Calculated properties

O at the 86° (8 -9 1 5)/(4 -3 -1 -15) asymmetric GB in hcp Ru (lowest arrangement found, 7.72 solute atoms per nm²) was studied in r2SCAN (remark: not checked against measurements; the solute changed the boundary's structure; a lower structure may exist), where its average segregation energy per solute atom (reference: most stable site in bulk Ru, negative if bound) equals -2.72 eV.